formula, space group, functional, remark, calculated smallest direct gap [eV]
PbSn4S5, No. 139, DFT-PBE, doubtful: the gap is so narrow that the bands may be crossed or inverted, 0.130